formula	case	functional	longest Al–N bond in the adsorbed species [angstrom]	longest C–N bond in the adsorbed species [angstrom]	longest Al–Cl bond in the adsorbed species [angstrom]
Al(iPr-amd)Cl2 adsorbed on Al/Cu-terminated θ-CuAl2(101)	iPr-amd: N,N'-diisopropylacetamidinate	rev-vdW-DF2	2.16	1.51	2.65